When the Sc-Ru-Ga compound Sc3RuGa3 in C2/m, #12 is calculated with r2SCAN meta-GGA, the imaginary dielectric function ε2 (interband only) at 3 eV is 13 and the imaginary dielectric function ε2 (interband only) at 5 eV is 9.5. We ran r2SCAN meta-GGA on the lanthanum yttrium sulfide La3YS4 in C2/m, #12 and found that its imaginary dielectric function ε2 (interband only) at 3 eV is 1.8 and its imaginary dielectric function ε2 (interband only) at 5 eV is 3.9. We ran r2SCAN meta-GGA on VFeIrPt in Pmmm and found that its imaginary dielectric function ε2 (interband only) at 0.5 eV is 40, its imaginary dielectric function ε2 (interband only) at 0.75 eV is 36, its imaginary dielectric function ε2 (interband only) at 1 eV is 34, its imaginary dielectric function ε2 (interband only) at 1.25 eV is 30, its imaginary dielectric function ε2 (interband only) at 1.5 eV is 36 and its imaginary dielectric function ε2 (interband only) at 2 eV is 46. When the titanium zinc boride Ti3ZnB4 in Pmmm, #47 is calculated with r2SCAN meta-GGA, the imaginary dielectric function ε2 (interband only) at 3 eV is 14 and the imaginary dielectric function ε2 (interband only) at 5 eV is 9.4. We ran r2SCAN meta-GGA on Mg4PdAg in P4/mmm and found that its imaginary dielectric function ε2 (interband only) at 3 eV is 7.3 and its imaginary dielectric function ε2 (interband only) at 5 eV is 2.4. When LaNi3As2 in C2/m is calculated with r2SCAN meta-GGA, the imaginary dielectric function ε2 (interband only) at 0.5 eV is 67, the imaginary dielectric function ε2 (interband only) at 0.75 eV is 43, the imaginary dielectric function ε2 (interband only) at 1 eV is 28, the imaginary dielectric function ε2 (interband only) at 1.25 eV is 20, the imaginary dielectric function ε2 (interband only) at 1.5 eV is 17 and the imaginary dielectric function ε2 (interband only) at 2 eV is 15. When Ni5PtZn6 in Cmmm is calculated with r2SCAN meta-GGA, the imaginary dielectric function ε2 (interband only) at 0.5 eV is 20, the imaginary dielectric function ε2 (interband only) at 0.75 eV is 19, the imaginary dielectric function ε2 (interband only) at 1 eV is 22, the imaginary dielectric function ε2 (interband only) at 1.25 eV is 22, the imaginary dielectric function ε2 (interband only) at 1.5 eV is 19 and the imaginary dielectric function ε2 (interband only) at 2 eV is 15. When the Y-Cu-Ga compound Y2CuGa3 in Fmmm, #69 is calculated with r2SCAN meta-GGA, the imaginary dielectric function ε2 (interband only) at 3 eV is 11 and the imaginary dielectric function ε2 (interband only) at 5 eV is 10. When the strontium yttrium palladium antimonide Sr2YPd3Sb4 in P-4m2, #115 is calculated with r2SCAN+rVV10, the imaginary dielectric function ε2 (interband only) at 3 eV is 10 and the imaginary dielectric function ε2 (interband only) at 5 eV is 8.2. When the Sc-Co-Ni-Ga compound ScCoNiGa in F-43m, #216 is calculated with r2SCAN meta-GGA, the imaginary dielectric function ε2 (interband only) at 0.5 eV is 17, the imaginary dielectric function ε2 (interband only) at 0.75 eV is 29, the imaginary dielectric function ε2 (interband only) at 1 eV is 29, the imaginary dielectric function ε2 (interband only) at 1.25 eV is 33, the imaginary dielectric function ε2 (interband only) at 1.5 eV is 23 and the imaginary dielectric function ε2 (interband only) at 2 eV is 18. We ran r2SCAN meta-GGA on niobium hemicarbide in Pbcn, #60 and found that its imaginary dielectric function ε2 (interband only) at 0.5 eV is 62, its imaginary dielectric function ε2 (interband only) at 0.75 eV is 50, its imaginary dielectric function ε2 (interband only) at 1 eV is 42, its imaginary dielectric function ε2 (interband only) at 1.25 eV is 34, its imaginary dielectric function ε2 (interband only) at 1.5 eV is 29 and its imaginary dielectric function ε2 (interband only) at 2 eV is 21. When the Mg-Ta-Mn compound MgTaMn4 in F-43m, #216 is calculated with r2SCAN meta-GGA, the imaginary dielectric function ε2 (interband only) at 0.5 eV is 73, the imaginary dielectric function ε2 (interband only) at 0.75 eV is 64, the imaginary dielectric function ε2 (interband only) at 1 eV is 56, the imaginary dielectric function ε2 (interband only) at 1.25 eV is 48, the imaginary dielectric function ε2 (interband only) at 1.5 eV is 40 and the imaginary dielectric function ε2 (interband only) at 2 eV is 29. When the Sc-Mn-Co compound ScMnCo4 in F-43m, #216 is calculated with r2SCAN meta-GGA, the imaginary dielectric function ε2 (interband only) at 0.5 eV is 27, the imaginary dielectric function ε2 (interband only) at 0.75 eV is 37, the imaginary dielectric function ε2 (interband only) at 1 eV is 64, the imaginary dielectric function ε2 (interband only) at 1.25 eV is 57, the imaginary dielectric function ε2 (interband only) at 1.5 eV is 34 and the imaginary dielectric function ε2 (interband only) at 2 eV is 19. We ran r2SCAN meta-GGA on ZrCuAg2 in Pmm2 and found that its imaginary dielectric function ε2 (interband only) at 0.5 eV is 82, its imaginary dielectric function ε2 (interband only) at 0.75 eV is 75, its imaginary dielectric function ε2 (interband only) at 1 eV is 60, its imaginary dielectric function ε2 (interband only) at 1.25 eV is 36, its imaginary dielectric function ε2 (interband only) at 1.5 eV is 25 and its imaginary dielectric function ε2 (interband only) at 2 eV is 16. We ran r2SCAN meta-GGA on the Sc-V-Fe compound ScVFe2 in P4/mmm, #123 and found that its imaginary dielectric function ε2 (interband only) at 0.5 eV is 57, its imaginary dielectric function ε2 (interband only) at 0.75 eV is 37, its imaginary dielectric function ε2 (interband only) at 1 eV is 24, its imaginary dielectric function ε2 (interband only) at 1.25 eV is 27, its imaginary dielectric function ε2 (interband only) at 1.5 eV is 27 and its imaginary dielectric function ε2 (interband only) at 2 eV is 20. We ran r2SCAN meta-GGA on the calcium gold silicide Ca2Au5Si2 in P4/mmm, #123 and found that its imaginary dielectric function ε2 (interband only) at 0.5 eV is 49, its imaginary dielectric function ε2 (interband only) at 0.75 eV is 35, its imaginary dielectric function ε2 (interband only) at 1 eV is 30, its imaginary dielectric function ε2 (interband only) at 1.25 eV is 30, its imaginary dielectric function ε2 (interband only) at 1.5 eV is 23 and its imaginary dielectric function ε2 (interband only) at 2 eV is 17. When the lanthanum cobalt chloride La2Co2Cl in P-6m2, #187 is calculated with r2SCAN meta-GGA, the imaginary dielectric function ε2 (interband only) at 3 eV is 13 and the imaginary dielectric function ε2 (interband only) at 5 eV is 5.1. When the V-Ru-Pd compound VRu2Pd in P4/mmm, #123 is calculated with r2SCAN meta-GGA, the imaginary dielectric function ε2 (interband only) at 0.5 eV is 74, the imaginary dielectric function ε2 (interband only) at 0.75 eV is 74, the imaginary dielectric function ε2 (interband only) at 1 eV is 75, the imaginary dielectric function ε2 (interband only) at 1.25 eV is 62, the imaginary dielectric function ε2 (interband only) at 1.5 eV is 62 and the imaginary dielectric function ε2 (interband only) at 2 eV is 52. We ran r2SCAN meta-GGA on the nickel zirconium nitride NiZr2N2 in I4/mmm, #139 and found that its imaginary dielectric function ε2 (interband only) at 0.5 eV is 19, its imaginary dielectric function ε2 (interband only) at 0.75 eV is 14, its imaginary dielectric function ε2 (interband only) at 1 eV is 9.7, its imaginary dielectric function ε2 (interband only) at 1.25 eV is 8.7, its imaginary dielectric function ε2 (interband only) at 1.5 eV is 8.8 and its imaginary dielectric function ε2 (interband only) at 2 eV is 10. We ran r2SCAN meta-GGA on ordered CsAlGe0.5Si0.5 in P4mm, #99 and found that its imaginary dielectric function ε2 (interband only) at 3 eV is 17 and its imaginary dielectric function ε2 (interband only) at 5 eV is 5.8. When Ta2WSeS5 in Cm, #8 is calculated with r2SCAN+rVV10, the imaginary dielectric function ε2 (interband only) at 3 eV is 8.3 and the imaginary dielectric function ε2 (interband only) at 5 eV is 10. When the Ca-Al compound CaAl in Cmcm, #63 is calculated with r2SCAN meta-GGA, the imaginary dielectric function ε2 (interband only) at 3 eV is 6.3 and the imaginary dielectric function ε2 (interband only) at 5 eV is 5.2. We ran r2SCAN meta-GGA on the Sc-Ni-Zn compound Sc6Ni7Zn16 in Fm-3m, #225 and found that its imaginary dielectric function ε2 (interband only) at 0.5 eV is 123, its imaginary dielectric function ε2 (interband only) at 0.75 eV is 80, its imaginary dielectric function ε2 (interband only) at 1 eV is 49, its imaginary dielectric function ε2 (interband only) at 1.25 eV is 25, its imaginary dielectric function ε2 (interband only) at 1.5 eV is 15 and its imaginary dielectric function ε2 (interband only) at 2 eV is 15. When the Y-Ga compound Y3Ga4 in Cmcm, #63 is calculated with r2SCAN meta-GGA, the imaginary dielectric function ε2 (interband only) at 0.5 eV is 95, the imaginary dielectric function ε2 (interband only) at 0.75 eV is 59, the imaginary dielectric function ε2 (interband only) at 1 eV is 30, the imaginary dielectric function ε2 (interband only) at 1.25 eV is 26, the imaginary dielectric function ε2 (interband only) at 1.5 eV is 18 and the imaginary dielectric function ε2 (interband only) at 2 eV is 14. We ran r2SCAN+rVV10 on La2GeAs in Cmcm, #63 and found that its imaginary dielectric function ε2 (interband only) at 0.5 eV is 17, its imaginary dielectric function ε2 (interband only) at 0.75 eV is 14, its imaginary dielectric function ε2 (interband only) at 1 eV is 17, its imaginary dielectric function ε2 (interband only) at 1.25 eV is 13, its imaginary dielectric function ε2 (interband only) at 1.5 eV is 8.9 and its imaginary dielectric function ε2 (interband only) at 2 eV is 11. When the yttrium platinum copper phosphide Y2Pt4CuP3 in P-4m2, #115 is calculated with r2SCAN meta-GGA, the imaginary dielectric function ε2 (interband only) at 3 eV is 11 and the imaginary dielectric function ε2 (interband only) at 5 eV is 7.9. When the Y-Ir-Al compound Y2Ir3Al in R-3m, #166 is calculated with r2SCAN meta-GGA, the imaginary dielectric function ε2 (interband only) at 0.5 eV is 50, the imaginary dielectric function ε2 (interband only) at 0.75 eV is 39, the imaginary dielectric function ε2 (interband only) at 1 eV is 37, the imaginary dielectric function ε2 (interband only) at 1.25 eV is 33, the imaginary dielectric function ε2 (interband only) at 1.5 eV is 25 and the imaginary dielectric function ε2 (interband only) at 2 eV is 19. We ran r2SCAN meta-GGA on BaNi2As4 in Fddd and found that its imaginary dielectric function ε2 (interband only) at 0.5 eV is 51, its imaginary dielectric function ε2 (interband only) at 0.75 eV is 34, its imaginary dielectric function ε2 (interband only) at 1 eV is 24, its imaginary dielectric function ε2 (interband only) at 1.25 eV is 18, its imaginary dielectric function ε2 (interband only) at 1.5 eV is 20 and its imaginary dielectric function ε2 (interband only) at 2 eV is 15. When NpOSe in P4/nmm, #129 is calculated with r2SCAN meta-GGA, the imaginary dielectric function ε2 (interband only) at 3 eV is 7.7 and the imaginary dielectric function ε2 (interband only) at 5 eV is 4.3. When the strontium rhodium palladium antimonide Sr2RhPd3Sb4 in P-4m2, #115 is calculated with r2SCAN meta-GGA, the imaginary dielectric function ε2 (interband only) at 3 eV is 6.8 and the imaginary dielectric function ε2 (interband only) at 5 eV is 7.8. We ran r2SCAN meta-GGA on the Mo-Al compound MoAl12 in Im-3, #204 and found that its imaginary dielectric function ε2 (interband only) at 0.5 eV is 83, its imaginary dielectric function ε2 (interband only) at 0.75 eV is 66, its imaginary dielectric function ε2 (interband only) at 1 eV is 94, its imaginary dielectric function ε2 (interband only) at 1.25 eV is 60, its imaginary dielectric function ε2 (interband only) at 1.5 eV is 53 and its imaginary dielectric function ε2 (interband only) at 2 eV is 47. When Y2W2Si2C in C2/m, #12 is calculated with r2SCAN meta-GGA, the imaginary dielectric function ε2 (interband only) at 3 eV is 13 and the imaginary dielectric function ε2 (interband only) at 5 eV is 9.7.